- TiIr2Al (I4/mmm), Ag substituting for Ir, 1 in 16: PET-OMat-S (machine-learned potential) ΔE_sub 2.1 eV
- monoclinic HfTi₂S₆ (hafnium titanium sulfide) (C2/m): rev-vdW-DF2 V/N 20 Å³ per atom
- tetragonal intermetallic Nb₅Ga₃ (1 0 1) (I4/mcm), 9.0 Å thick film: r2SCAN+SOC (remark: doubtful: it includes the strain energy of another functional's geometry) surface energy 2.2 J/m2
- InAlCl₆ (indium aluminum chloride), freestanding sheet: DFT-HSE06 cell parameter a 6.268 angstrom, distance between the outermost atomic planes 2.741 angstrom
- rhombohedral CaTiF₆ (calcium titanium fluoride) (R-3m): DFT-PBEsol V/N 12 Å³ per atom
- rhombohedral Rb₄PtAs₂ (rubidium platinum arsenide) (R-3m), (11-20) slab, 11.6 Å thick film: PET-OMat-S (machine-learned potential) surface energy 0.2 J/m2
- rhombohedral intermetallic YNi₄GaAl₂ (10-10) (R-3m), 3.5 Å thick film: DFT-r2SCAN E_vac − E_F 3.6 eV
- monoclinic Mn₃FeB₃C (Pm): DFT-PBEsol formation energy per atom -0.3 eV per atom
- hexagonal Sc₈Te (scandium telluride) (P-62m), neutral missing Sc atom (VSc) (13-fold site), 27-atom simulation cell, Te-rich chemical potentials: PET-OMAD-S (machine-learned potential) E_form 1.7 eV
- Li4SrAs2 (R-3m), (11-20) surface, 10.9 Å film: SCAN (remark: doubtful: it includes the strain energy of another functional's geometry) surface energy 0.9 J/m2
- monoclinic intermetallic Mg₃ZnAl (1 1 0) (C2/m), 4.2 Å thick film: DFT-r2SCAN ⟨d_NN⟩ 2.764 angstrom, film thickness (nucleus to nucleus) 2.620 angstrom, shortest nearest-neighbor distance 2.612 angstrom
- orthorhombic intermetallic Y₂PdAuAl₄ (0 1 0) (Amm2), 6.5 Å thick film: DFT-HSE06 (remark: doubtful: it includes the strain energy of another functional's geometry) surface energy 1.6 J/m2
- monoclinic Zn₂AlIn₂MnS₈ (C2/m): DFT-PBEsol formation energy per atom -0.7 eV per atom
- cubic HfGe (hafnium germanide) (Fm-3m), (0 0 1) slab, 16.1 Å thick film: DFT-HSE06 mean density of states in a window of roughly ±0.2 eV centred on E_F 0.167 states/eV per atom
- Hf2Co6B (P4/mmm), neutral Co-on-Hf antisite, 36-atom cell, from the pure elements: DFT-PBEsol E_form 2.6 eV
- thortveitite-type In2Ge2O7 (C2/m): DFT-HSE06 calculated energy band gap 3.9 eV [lab value: band gap 4.43 eV]